hexagonal GeO2, complex of aluminum at the germanium position and an oxygen vacancy (Al_{Ge}–V_{O}), charge 0, spin 1/2, about C1 symmetry, nucleus: Ge with 3 O at 1.76 to 1.78 Å, with the most spin
functional: DD-PBE0 on HSE06 geometries
remark: the isotropic part lacks core polarization
isotropic component of the germanium-73 hyperfine tensor: -660 MHz
anisotropic ⁷³Ge hyperfine coupling constant b (A∥ = a + 2b): -23.1 MHz

Ge, copper on a lattice site (Cu_{Ge}), at the measured lattice, charge -2, spin 1/2, about Cs symmetry, nucleus: Ge with 4 Ge at 2.45 to 2.47 Å, 5.95 Å from the atom with the most spin, mean of 2 alike
functional: DD-PBE0 on HSE06 geometries
remark: probably depends on the cell's size; sensitive to the k-mesh; the isotropic part lacks core polarization
isotropic component of the germanium-73 hyperfine tensor: -10.6 MHz
anisotropic ⁷³Ge hyperfine coupling constant b (A∥ = a + 2b): -2.05 MHz